hybrid DFT (HSE06) run on wurtzite AlN [P6_3mc, no. 186], zirconium-on-aluminum substitution next to a zirconium-on-aluminum substitution, charge +1, spin 1/2, about Cs symmetry, nucleus: N with 2 Al at 1.85 to 1.87 Å and 2 Zr at 2.06 to 2.07 Å, 2.06 Å from the atom with the most spin finished: isotropic ¹⁴N hyperfine coupling a = -1.40 MHz, axial ¹⁴N hyperfine coupling b (A∥ = a + 2b) = 2.55 MHz, quadrupole coupling eQVzz/h of ¹⁴N = 0.86 MHz, field-gradient asymmetry η = 0.11, net spin on the atom (in its Voronoi cell) = 0.066 electrons, net p spin on the atom (in its PAW sphere) = 0.011 electrons
r2SCAN on HSE06 geometries run on c-BN, manganese-on-boron substitution, charge -1, spin 5/2, about Td symmetry, nucleus: N with 3 B at 1.50 Å and 1 Mn at 1.86 Å, 1.86 Å from the atom with the most spin, mean of 4 alike (remark: in a test radical the isotropic part was over 25% off the all-electron value) finished: isotropic ¹⁴N hyperfine coupling a = 0.10 MHz, axial ¹⁴N hyperfine coupling b (A∥ = a + 2b) = 0.90 MHz
PBEsol on HSE06 geometries run on α-GaN, scandium-on-gallium substitution next to a gallium-site vacancy, charge 0, spin 3/2, about Cs symmetry, nucleus: N with 3 Ga at 1.92 to 1.94 Å, with the most spin, mean of 2 alike finished: isotropic ¹⁴N hyperfine coupling a = 8.32 MHz, axial ¹⁴N hyperfine coupling b (A∥ = a + 2b) = 9.91 MHz, quadrupole coupling eQVzz/h of ¹⁴N = 2.59 MHz, net spin on the atom (in its Voronoi cell) = 0.666 electrons